Computed values

r2SCAN predicts that SrMnO₂ (space group P6₃mc) has a magnetic moment of 0.00 μB/atom.